Calculated properties

r²SCAN+rVV10 and HSE06 gives tetragonal UBa₂S₆ [P4₂/nmc] an ωLO,max of 507 1/cm.